Computed values

We ran PBEsol ΔSCF on r2SCAN+rVV10 geometries on an O atom (in CH2O; bonded to C, and to 2 Hf of the surface) of reacted HCHO (turned into CH3O2 (with OH from the slab, on Hf)) on amorphous HfO2 surface with OH at an areal density of 6.7 nm⁻² (coverage 0.84 per nm²) (remark: its lab check passed, but had no case like this; one small patch, and a learned potential made the glass; other products may be lower) and found that its O 1s XPS binding energy referred to the vacuum level of the surface before adsorption and calibrated to a single measured peak is 535.82 eV and its O 1s binding energy shift relative to the substrate peak is 1.30 eV.
We ran r2SCAN ΔSCF on r2SCAN+rVV10 geometries on a surface O atom (bonded to Al, and to Mo of the adsorbate; 0.6 Å above the adsorbate-free surface's top heavy atom) beside the adsorbed product of the step O-H* + MoCl5 → O-MoCl4* + HCl on surface-hydroxylated (0001) α-Al2O3 (areal density of bridging OH = 15.3 nm⁻²) (coverage 0.73 per nm²) (remark: its lab check passed, but had no case like this; the product may have lower forms) and found that its O 1s XPS binding energy referred to the vacuum level of the surface before adsorption and calibrated to a single measured peak is 536.04 eV, its O 1s binding energy shift relative to the substrate peak is 1.80 eV, its ΔBE_initial(O 1s) vs. substrate peak is 2.85 eV and its relaxation contribution to the O 1s chemical shift with respect to the substrate peak is -1.05 eV.